Simulation summary

When the Cl-elimination step SiCl3N(C(CH3)(NCH3))(CH3)(ad) → SiCl2N(C(CH3)(NCH3))(CH3)(ad) + Cl(ad) on the Co/Si termination of CoSi(100) is calculated with optB88-vdW//rev-vdW-DF2 (remark: the same calculation in rev-vdW-DF2 missed its lab check; a lower, chelated state may have been missed; DFT didn't follow the whole path), the activation energy from the adsorbed reactant is 0.26 eV.
We ran PBEsol on HSE06 geometries on a Ga dopant on an Al site in alpha-alumina [R-3c] (charge -1, spin 1/2, about C3 symmetry, nucleus: O with 4 Al at 1.82 to 2.03 Å, 4.2 Å from the atom with the most spin, mean of 3 alike) (remark: this charge is never the stable one; the sign means little, as η is near 1) and found that its CQ(¹⁷O) is 2.02 MHz.
When an In atom (bonded to 5 O; 3.66 Å from the defect) at interstitial H (charge -1; as H on metal; nearest metals Zn at 1.7 Å, In at 2.0 Å, Zn at 2.1 Å, Ga at 2.7 Å and Ga at 3.4 Å) in amorphous InGaZnO4 (cooled at 270 K/ps) is calculated with HSE06 on r2SCAN geometries (remark: such values missed their lab check, which had only other elements; a learned potential made the glass; usually not the lowest form at this charge), the ¹¹⁵In NQCC (C_Q) is -263 MHz.
When dissolved Co in NbN [P-6m2] (rich limits set by the pure elements or spontaneous vacancies, ignoring other compounds) is calculated with DFT-r2SCAN (remark: not checked against measurements), the equilibrium Ea for interstitial diffusion from the ground-state site, Nb-rich is 6.16 eV and the equilibrium Ea for interstitial diffusion from the ground-state site, N-rich is 8.82 eV.
When the reaction O-H* + Ru(tmm)(CO)3 → O-Ru(CO)3(tmm·H)* (Ru(tmm)(CO)3 = tricarbonyl(trimethylenemethane)ruthenium) at a full inhibitor layer of bis(dimethylamino)dimethylsilane (bound by SiMe2(NMe2)2 + H* → SiC4H12N* + C2H7N; 2.0 per nm²) on β-Si3N4(0001) with 6.0 OH and 6.0 NH per nm² (1.50 nm² cell, gas at 10 Pa) is calculated with transition-state theory on optB88-vdW//r2SCAN+rVV10 (remark: not checked against measurements; a structure isn't fully relaxed; from a constrained structure, not a true saddle; the slab has a lower form; with estimated vibrations), the log10 of the first-order rate constant for reaction of the adsorbed species, in s⁻¹, at 250 °C is -25.6.
We ran DFT-PBEsol on the (210) twin boundary in monoclinic HfO2 (remark: from thin grains and few k-points, so it can be tenths of an eV off; the two grains' band edges are offset, which narrows the gap; a lower structure may exist) and found that its EHO − E_VBM(bulk) is -0.01 eV and its lowest unoccupied level measured from the bulk CBM is 0.04 eV.
When the gas-phase conversion of RhH(CO)4 to RhI(CO)4 via protonolysis by HI with release of H2 is calculated with PW6B95-D3(BJ)//ωB97X-D3(BJ) (remark: the same calculation in ωB97M-V missed its lab check on activation energies), the singlet TS enthalpy relative to isolated reactants (T = 298 K) is 99.6 kJ mol⁻¹.
When the etch step (*O)3Si(SH) + H2O(g) → (*O)3Si(OH) + H2S(g) (H2O replacing SH) on (101) surface of α-cristobalite SiO2 with a single-silanol density of 4.9 nm⁻² (cell area 1.63 nm²) is calculated with HSE06-D3(BJ)//r2SCAN+rVV10 with a CCSD(T) cluster correction (remark: r2SCAN+rVV10 missed its lab check on barriers; a higher saddle may lie on the way), the activation energy Ea with respect to the adsorbed reactant state is 1.55 eV, the ΔETS vs. isolated reactants is 0.82 eV and the reverse barrier from the adsorbed products is 1.68 eV.